DFT results

PBEsol on HSE06 geometries run on monoclinic hafnium oxide, Nb dopant on a Hf site next to a C dopant on an O site, charge -2, spin 1/2, on the O site with 4 Hf at a mean 2.20 Å, about C1 symmetry, nucleus: Hf with 7 O at 2.05 to 2.27 Å, 3.43 Å from the atom with the most spin finished: Voronoi spin population of the atom = 0.010 electrons
r²SCAN on HSE06 geometries run on hexagonal lanthanum oxide, Si dopant on a La site next to a Ge dopant on a La site, charge +1, spin 1/2, about C1 symmetry, nucleus: La with 7 O at 2.31 to 3.01 Å, 4.88 Å from the atom with the most spin (remark: this charge is never the stable one) finished: Voronoi spin population of the atom = 0.004 electrons
PBEsol on HSE06 geometries run on 4H-silicon carbide, B dopant on a Si site next to an Al dopant on a Si site, 4H polytype, charge -1, spin 1/2, on the hexagonal site of Si and the quasi-cubic site of Si, about Cs symmetry, nucleus: Si with 4 C at 1.86 to 1.89 Å, 1.86 Å from the atom with the most spin finished: Voronoi spin population of the atom = 0.010 electrons
DFT-HSE06 run on HfZrO4 (HZO) [Pc], N dopant on an O site next to a Ga dopant on a Hf site, polar orthorhombic phase, Hf and Zr in alternate (001) planes, charge -1, spin 1/2, on the O site with 2 Hf and 1 Zr at a mean 2.11 Å, about C1 symmetry, nucleus: Hf with 6 O at 2.03 to 2.29 Å and 1 N at 2.22 Å, 2.22 Å from the atom with the most spin (remark: this charge is never the stable one) finished: Voronoi spin population of the atom = -0.007 electrons, s-projected spin magnetization within the atom's PAW sphere = -0.001 electrons, Np↑ − Np↓ in the atom's PAW sphere = -0.001 electrons, atomic d spin population ρd (PAW sphere) = -0.009 electrons
DFT-HSE06 run on diamond cubic Si [Fd-3m], N on Si's site next to S on Si's site, charge 0, spin 1/2, about C3v symmetry, nucleus: Si with 1 S at 2.31 Å and 3 Si at 2.33 to 2.35 Å, with the most spin, mean of 3 alike (remark: the cell is far too small for this state; sensitive to the k-mesh) finished: Voronoi spin population of the atom = 0.063 electrons, s-projected spin magnetization within the atom's PAW sphere = 0.002 electrons, Np↑ − Np↓ in the atom's PAW sphere = 0.018 electrons, atomic d spin population ρd (PAW sphere) = 0.001 electrons
PBEsol on HSE06 geometries run on monoclinic zirconia [P21/c], F dopant on an O site next to a Cl dopant on an O site, charge +1, spin 1/2, on the O site with 3 Zr at a mean 2.09 Å and the O site with 3 Zr at a mean 2.09 Å, about C1 symmetry, nucleus: Zr with 7 O at 2.05 to 2.26 Å, 3.23 Å from the atom with the most spin finished: Voronoi spin population of the atom = 0.063 electrons